{"formula": "(101) surface of α-cristobalite SiO2 with 4.9 Q³ silanols/nm²", "case": "band of the umbrella of CH3 bonded to Si (3 modes per cell) at the reacting site before the step O-SiMe3* + BCl3 → O-BCl2* + SiMe3Cl (earlier: SiMe3(NMe2) binds at O-H and loses NMe2 as HNMe2), slab model with a cell area of 1.6 nm²", "xc": "DFT (PBEsol)", "remark": "not checked against measurements; rough, from few k-points", "infrared intensity (per cell, summed over both in-plane directions) [km/mol]": 100}
{"formula": "monoclinic ZrO2", "sg": "P21/c", "case": "Cl on O's site next to Ga on Zr's site, charge +1, spin 1/2, on the O site with 3 Zr at a mean 2.09 Å, about C1 symmetry, nucleus: Zr with 7 O at 2.06 to 2.37 Å, 2.11 Å from the atom with the most spin", "xc": "PBEsol on HSE06 geometries", "remark": "this charge is never the stable one; the isotropic part is numerically unsure by about 3 MHz; the isotropic part lacks core polarization", "isotropic ⁹¹Zr hyperfine coupling a [MHz]": 7.63}
{"formula": "silicon-rich amorphous SiN:H network in which H makes up 13% of the atoms (Si52N56H16 cell)", "case": "reaction Si-Si + NH3 → Si-NH2 + H-Si of one molecule with one Si-Si bond, single Si–Si bond (2.43 Å) chosen for a low TS energy, attacked Si with 3 N and 1 Si neighbours, leaving Si with 1 H, 2 N and 1 Si neighbours at angles of 106°, 110° and 117° to the bond", "xc": "r2SCAN+rVV10", "remark": "this method missed its lab check on reaction energies; the glass is a bond-switching model; other bonds change too", "free energy of reaction (each gas at 1 bar, 25 °C) [eV]": 0.18, "free energy of reaction (each gas at 1 bar, 400 °C) [eV]": 0.88, "free energy of reaction (each gas at 1 bar, 900 °C) [eV]": 1.77}
{"formula": "single Zn adatom at a B-type step on Zn(0001)", "xc": "r2SCAN+rVV10", "distance to the nearest Zn atom (at the step's foot) [Å]": 2.49, "Bader charge (at the step's foot) [e]": 0.04, "magnitude of its Hirshfeld spin moment (at the step's foot) [μB]": 0.00}